DFT results

monoclinic TiAl<sub>2</sub> (P2<sub>1</sub>/m, No. 11) | r2SCAN | density: 3.530 g/cm³ | mean distance to the nearest neighbour: 2.733 Å | lattice constant a: 3.953 Å | lattice constant b: 3.773 Å | lattice constant c: 6.721 Å | β of the conventional cell: 107.1 ° [experimental value: TiAl2 (I41/amd): density 3.512 g/cm³ (X-ray density)]
cubic Sc<sub>4</sub>C<sub>3</sub> (I-43d, No. 220) | PBEsol | volume: 13 Å³ per atom
RbClF2 (R-3m) | PET-MAD-S 1.6 (machine-learned potential) | lowest optical phonon at the zone centre (negative if imaginary): 63.75 cm⁻¹
MgZnSe2 (P-4m2), at 2 GPa | PBEsol (remark: without LO-TO splitting) | top optical phonon: 318 cm⁻¹
BaSrPdAg (Amm2), +2% biaxial strain in the (001) plane, other dimensions held | r2SCAN | theoretical band gap: 0.0 eV
Zn7Se4S2Te (Cm) | PET-OMAD-S (machine-learned potential) | shear modulus (Hill average): 28.67 GPa | Young's modulus (Hill average): 74.67 GPa | highest zone-centre vibration of the computed cell: 318.9 cm⁻¹ | energy of mixing from Zn7Se6Te and Zn7S6Te in the Imm2 structure: 2.716 meV/atom | Poisson's ratio (Hill average): 0.302 | longitudinal speed of sound in a polycrystal: 4.422 km/s
cubic Pt<sub>4</sub>Si<sub>5</sub>Ge<sub>3</sub> (P-43m, No. 215) | r2SCAN | density: 9.389 g/cm³ | mean distance to the nearest neighbour: 2.513 Å | lattice constant a: 5.861 Å | mean distance from Si to its 4 nearest neighbours: 2.523 Å | mean distance from Ge to its 4 nearest neighbours: 2.565 Å
monoclinic CoCu<sub>4</sub> (C2/m, No. 12) | r2SCAN+SOC | net moment: 0.4 μB per atom
orthorhombic Ni<sub>2</sub>Ta<sub>4</sub>S<sub>7</sub>O<sub>5</sub> (Amm2, No. 38) | PBEsol (remark: doubtful) | spin polarisation near the Fermi level: -18.12 %
monoclinic RbAuO<sub>2</sub> (C2/m, No. 12) | PBEsol | energy of formation: -0.8 eV per atom
tetragonal MoNi<sub>2</sub>Zn (P4/mmm, No. 123) | PET-OMat-S (machine-learned potential) (remark: without LO-TO splitting) | top optical phonon: 252 cm⁻¹
trigonal Rb<sub>2</sub>La<sub>2</sub>SSe<sub>3</sub> (P3m1, No. 156) | r2SCAN | density: 4.457 g/cm³ | mean distance to the nearest neighbour: 3.116 Å | lattice constant a: 4.417 Å | lattice constant c: 15.82 Å | mean distance from the Rb site to its 6 nearest neighbours: 3.474 Å
V2MoAl (P42/mmc) | r2SCAN | density of states within about 0.2 eV of the Fermi level: 1.257 states/eV per atom
TaMoSSe3 (P3m1) | HSE12s | density of states within about 0.2 eV of the Fermi level: 0.379 states/eV per atom
TaPSe (Immm) | TPSS | theoretical band gap: 0.0 eV
InAl4SbAs4 (Imm2) | HSE06 | theoretical smallest direct gap: 1.625 eV